Computed values

We ran r²SCAN on r²SCAN+rVV10 geometries on an N atom (in C4H12HfN2; bonded to 2 C and Hf) of the adsorbed product of the step O-H* + O-Hf(NMe2)3* → (O)2Hf(NMe2)2* + HNMe2 (earlier: Hf(NMe2)4 binds at O-H and loses NMe2 as HNMe2) on non-crystalline HfO2 carrying 6.7 OH per nm² of surface (areal coverage of 0.84 per square nanometer) (remark: one small patch, and a learned potential made the glass; the product may have lower forms) and found that its Bader charge of N (ground state) is -1.31 e, its Bader charge of N (with the core hole, counting its charge) is -1.20 e and its adsorbate's gain of Bader electrons with the core hole (which overstates the charge transfer) is 0.22.

When the (Zn_Al–C_O) defect complex in alpha-alumina (#167) (charge +2, spin 1/2, about C1 symmetry, nucleus: Zn with 3 O at 1.85 to 2.13 Å and 1 C at 2.11 Å, part of the defect, 2.11 Å from the atom with the most spin) is calculated with PBEsol on HSE06 geometries (remark: the isotropic part lacks core polarization), the isotropic ⁶⁷Zn hyperfine coupling a is 53.3 MHz and the axial ⁶⁷Zn hyperfine coupling b (A∥ = a + 2b) is 5.15 MHz.

We ran HSE06 on interstitial Li in Ge4Se3S (P-1) (an ordered alloy) and found that its distance from the Li atom to its nearest neighbour, S (charge +1) is 2.33 Å.

We ran TASK on r²SCAN+rVV10 geometries on a shorted metal-ferroelectric-metal structure of Pca2_1 HfO2(001) with Mo(110) as top and bottom electrodes (8 cation planes thick, bcc Mo strained to fit the film, abrupt single-domain model, polarization counted from cubic fluorite, with 1/2 O removed for each outermost cation at its top interface) (remark: not checked against measurements; such voltages were far off in lab checks, mostly with the wrong sign) and found that its built-in voltage (top electron barrier minus bottom, at zero displacement field) is -0.87 V.

When extra K atom at an interstitial site near the amorphous SiO2/amorphous InGaZnO4 interface (2.0 Å into the amorphous SiO2 from interface 2, bonded to 6 O at charge +1) is calculated with HISS (remark: one site in one model; shallow levels aren't counted), the stable charge across the gap of amorphous InGaZnO4 is 1 e.

When C2H4 adsorbate on a clean In0.5Ga0.5As(110) substrate (non-dissociative adsorption, θ = 0.69 nm⁻²) is calculated with r²SCAN+rVV10 (remark: the alloy is an ordered stand-in), the deformation energy of the surface is 0.05 eV, the deformation energy of the adsorbate is 0.01 eV, the interaction energy of the deformed adsorbate and surface is -0.63 eV, the nonlocal dispersion term of the adsorption energy is -0.19 eV, the zero-point energy change on adsorption is 0.04 eV and the highest harmonic wavenumber of the adsorbate is 3219 cm-1.

When the open step edge parallel to [11-2] between (111) terraces of nickel disilicide (fluorite structure, unreconstructed, terraces terminated by a complete Si-Ni-Si trilayer, single-layer step, from vicinal (597) with terrace width 13.3 Å, third most stable edge termination in PBEsol at mid-range chemical potentials, lowest-coordinated atom 4-fold Ni, Si deficit of 1 per period relative to bulk plus terraces) is calculated with RPBE on rescaled PBEsol geometries (remark: the same calculation in r2SCAN+rVV10 missed its lab check), the step formation energy per period (chemical potentials midway between the pure elements' limits) is 945 meV, the step formation energy per length (chemical potentials midway between the pure elements' limits) is 141.0 meV/Å, the step formation energy per period (Ni-rich, at pure Ni's chemical potential) is 711 meV and the step formation energy per period (Si-rich, at pure Si's chemical potential) is 1180 meV.

When an adlayer of chd on Al/Ru-terminated RuAl(110) (1.77 nm² cell, chd: 1,3-cyclohexadiene) is calculated with r²SCAN+rVV10//rev-vdW-DF2 (remark: not checked against measurements; lies above a mixture of thinner and denser layers in rev-vdW-DF2; the slab's lower magnetic state isn't used), the mean adsorption energy per adsorbate (negative if bound) (2.8 per nm²) is -1.95 eV.

When the (H_i–Si_Y) defect complex in bixbyite yttrium oxide (charge 0, C3 symmetry, local vibrational mode: the 4th highest of 4) is calculated with r2SCAN (remark: its lab check passed, but had no case like this; the structure may be metastable in r2SCAN), the harmonic wavenumber is 767 cm-1 and the harmonic wavenumber (³⁰Si in place of ²⁸Si at the defect's Si) is 763 cm-1.

We ran HSE06 ΔSCF on r²SCAN geometries on an O atom (neighbours Ga at 1.82 Å (which has 4 O), Ga at 1.87 Å (4 O), In at 2.14 Å (5 O)) in amorphous In-Ga oxide (In:Ga = 1:2) (defect-free, quenched sample 7) (remark: not checked against measurements; a learned potential made the glass) and found that its core-level O 1s binding-energy shift (relative to its element's mean in the defect-free film) is -0.04 eV.

We ran ωB97M-V/SMD//B3LYP-D4 on the aqueous oxidation of the Ge-Si bond of Ge(OH)3-SiH3 (a cluster model of SiGe) by H2O2 with NH3 (3 further explicit waters, etchant at 1 mol/L, its parts already together, multistep oxidation) (remark: this method missed its lab check; no saddle was found, so a constrained structure stands in for it) and found that its electronic energy of the second transition state relative to the separated reactants (Ge-Si breaks) is -43.3 kJ/mol.

When Au on Si's site in 3C-SiC (F-43m) (3C polytype, charge -1, spin 1, about C3v symmetry, nucleus: Au with 4 C at 2.11 to 2.14 Å, part of the defect and with the most spin) is calculated with HSE06 (remark: transition-metal guests' couplings missed their lab check; the ground state is unsure; the orbital term is left out, and may be large), the isotropic ¹⁹⁷Au hyperfine coupling a is -67.2 MHz and the axial ¹⁹⁷Au hyperfine coupling b (A∥ = a + 2b) is -10.9 MHz.

We ran HSE06 on Mg on C's site next to Sn on C's site in C (Fd-3m) (charge +2, spin 1, about C3v symmetry) (remark: probably depends on the cell's size) and found that its net spin on all the C atoms is 1.96 electrons, its net spin on all the Mg atoms is 0.03 electrons and its net spin on all the Sn atoms is 0.01 electrons.

We ran LAK on r²SCAN geometries on cubic SiC (3C, F-43m) doped with 7.6×10²⁰ cm⁻³ Zn (1.56% of the C sites) (regularly spaced neutral dopants, constrained to the pristine r2SCAN cell, no SO coupling) (remark: not checked against measurements) and found that its theoretical mean energy of the second-lowest minority-spin Zn p level in the gap (above the valence band edge) is 2.21 eV, its theoretical bottom of the second-lowest minority-spin Zn p level in the gap (above the valence band edge) is 2.12 eV, its theoretical top of the second-lowest minority-spin Zn p level in the gap (above the valence band edge) is 2.35 eV, its filling of the second-lowest minority-spin Zn p level in the gap is 1.0 % and its share on Zn of the second-lowest minority-spin Zn p level in the gap is 28 %.

We ran r2SCAN on an O atom (neighbours Ga at 1.83 Å (which has 3 O), Ga at 1.91 Å (5 O), Zn at 1.98 Å (4 O); 2.83 Å from the defect) at an O vacancy (charge +1; the missing O was bonded to 3 Ga and 1 Zn; nearest metals Ga at 1.7 Å, Ga at 1.9 Å, Ga at 2.3 Å, Zn at 2.4 Å and Ga at 3.1 Å) in amorphous GaZnO_x (Ga/Zn = 1/2) (remark: a learned potential made the glass; this form is never the stable one in HSE06) and found that its net s spin on the atom (in its PAW sphere) is 0.005 electrons and its net p spin on the atom (in its PAW sphere) is 0.048 electrons.

We ran transition-state theory on r²SCAN+rVV10 on the reaction Bi(CH3)3(g) → Bi(CH3)2* + CH3* (dissociative adsorption; Bi(CH3)2 goes to the As atom and CH3 to the In atom) at two bonded surface atoms (bare In and bare As) on clean InAs(110) (1.57 nm² cell) (remark: this method missed its lab check on barriers; a higher saddle may lie on the way; a lower path may exist) and found that its log10 of the rate of crossing the barrier in s⁻¹ (from the gas at 1 Torr, per free site, 400 °C) is -4.2, its log10 of the rate of crossing the barrier in s⁻¹ (from the gas at 1 Torr, per free site, 550 °C) is -3.3, its log10 of the rate of crossing the barrier in s⁻¹ (from the gas at 1 Torr, per free site, 700 °C) is -2.6, its log10 of the rate constant of crossing the barrier in s⁻¹ (from the adsorbed state, 400 °C) is 2.2, its log10 of the rate constant of crossing the barrier in s⁻¹ (from the adsorbed state, 550 °C) is 4.0 and its log10 of the rate constant of crossing the barrier in s⁻¹ (from the adsorbed state, 700 °C) is 5.3.